First-principles data

1. CsSn2IBr4 [I4/mcm]: a fit to the RPA's screening (on r2SCAN's bands) range-separation parameter μ 1.13 Å⁻¹
2. Sn$_2$TeI$_2$ [R$\bar{3}$m]: a fit to the RPA's screening (on r2SCAN's bands) range-separation parameter μ 1.12 Å⁻¹
3. RbSrSb [P4/nmm]: a fit to the RPA's screening (on r2SCAN's bands) range-separation parameter μ 1.05 Å⁻¹
4. AgInSiTe$_4$ [I$\bar{4}$]: a fit to the RPA's screening (on r2SCAN's bands) range-separation parameter μ 1.17 Å⁻¹
5. CaBeSiO$_4$ [I$\bar{4}$]: a fit to the RPA's screening (on r2SCAN's bands) range-separation parameter μ 1.45 Å⁻¹
6. BaNH (barium imide) [Pnma]: a fit to the RPA's screening (on r2SCAN's bands) range-separation parameter μ 1.27 Å⁻¹
7. Zn$_2$GaAsTe$_2$ [Imm2]: a fit to the RPA's screening (on r2SCAN's bands) range-separation parameter μ 1.17 Å⁻¹
8. RbSeO$_2$F [P3$_1$]: a fit to the RPA's screening (on r2SCAN's bands) range-separation parameter μ 1.32 Å⁻¹
9. InGaPS [P-3m1]: a fit to the RPA's screening (on r2SCAN's bands) range-separation parameter μ 1.21 Å⁻¹
10. NaH$_2$Se(SeH) [P2$_1$]: a fit to the RPA's screening (on r2SCAN's bands) range-separation parameter μ 1.11 Å⁻¹
11. In(H$_2$PO$_2$)$_3$ [R$\bar{3}$]: a fit to the RPA's screening (on r2SCAN's bands) range-separation parameter μ 1.33 Å⁻¹
12. CaAlSnN$_3$ [R3m]: a fit to the RPA's screening (on r2SCAN's bands) range-separation parameter μ 1.40 Å⁻¹
13. CaInI$_3$ [Cmcm]: a fit to the RPA's screening (on r2SCAN's bands) range-separation parameter μ 1.15 Å⁻¹
14. HgSiF$_6$ (mercuric fluorosilicate) [R$\bar{3}$]: a fit to the RPA's screening (on r2SCAN's bands) range-separation parameter μ 1.46 Å⁻¹
15. KICl$_2$ (potassium dichloroiodate(I)) [Pa$\bar{3}$]: a fit to the RPA's screening (on r2SCAN's bands) range-separation parameter μ 1.21 Å⁻¹
16. Pb2SnBr6 [C2/m]: a fit to the RPA's screening (on r2SCAN's bands) range-separation parameter μ 1.16 Å⁻¹
17. Na$_3$AgS$_2$ [Ibam]: a fit to the RPA's screening (on r2SCAN's bands) range-separation parameter μ 1.14 Å⁻¹
18. KAlTe$_2$ [C2/c]: a fit to the RPA's screening (on r2SCAN's bands) range-separation parameter μ 1.11 Å⁻¹
19. BaAg2Te2 [P-3m1]: a fit to the RPA's screening (on r2SCAN's bands) range-separation parameter μ 1.21 Å⁻¹
20. chalcopyrite AgGaS2 [I-42d]: a fit to the RPA's screening (on r2SCAN's bands) range-separation parameter μ 1.26 Å⁻¹
21. CsZnSb [P63/mmc]: a fit to the RPA's screening (on r2SCAN's bands) range-separation parameter μ 1.09 Å⁻¹
22. TlSmSe$_2$ [R$\bar{3}$m]: a fit to the RPA's screening (on r2SCAN's bands) range-separation parameter μ 1.19 Å⁻¹
23. Li$_3$BiTe$_3$ [R3c]: a fit to the RPA's screening (on r2SCAN's bands) range-separation parameter μ 1.10 Å⁻¹
24. CdIn2Se4 [P-42m]: a fit to the RPA's screening (on r2SCAN's bands) range-separation parameter μ 1.19 Å⁻¹
25. Na$_2$TlBO$_3$ [Pmmn]: a fit to the RPA's screening (on r2SCAN's bands) range-separation parameter μ 1.26 Å⁻¹
26. Ba2ZnSe3 [Pnma]: a fit to the RPA's screening (on r2SCAN's bands) range-separation parameter μ 1.21 Å⁻¹
27. Cs$_2$RbHgH$_4$F [I4/mcm]: a fit to the RPA's screening (on r2SCAN's bands) range-separation parameter μ 1.19 Å⁻¹
28. KBeBO$_3$ [C2/m]: a fit to the RPA's screening (on r2SCAN's bands) range-separation parameter μ 1.44 Å⁻¹
29. NaInS2 [R-3m]: a fit to the RPA's screening (on r2SCAN's bands) range-separation parameter μ 1.24 Å⁻¹
30. BaZnPF [P4/nmm]: a fit to the RPA's screening (on r2SCAN's bands) range-separation parameter μ 1.25 Å⁻¹
31. Zn$_2$SeIBr [Imm2]: a fit to the RPA's screening (on r2SCAN's bands) range-separation parameter μ 1.21 Å⁻¹
32. TlInCl$_2$ [Amm2]: a fit to the RPA's screening (on r2SCAN's bands) range-separation parameter μ 1.18 Å⁻¹